| Compound | Space group | Case | Method | Remark | Result |
|---|---|---|---|---|---|
| bare W(110) versus amorphous Si3N4 with 4.3 F and 4.3 NH per nm² | - | initial uptake of tetrakis(dimethylamido)hafnium after the inhibitor (dimethylamino)trimethylsilane (100 Pa; a layer with a one-molecule gap in each cell wherever it stays), precursor at 10 Pa | transition-state theory on optB88-vdW//r2SCAN+rVV10 (no better than guessing on published processes) | r2SCAN+rVV10 missed its lab check on sticking probabilities; first steps on ideal surfaces, not a film's selectivity; one patch of a glass that a learned potential made; the slab has a lower form; this approach missed its lab check on selectivity; uptake on W(110) may be too high | log10 of the uptake rate on W(110) over that on fluorinated Si3N4 (150 °C) 0.3 |
| tetragonal In | I4/mmm | shear displacement of 1/2[11-1] across the (011) slip plane | LDA on r2SCAN geometries | not checked against measurements | unstable stacking-fault energy, relaxed only along the normal 77.1 mJ/m² |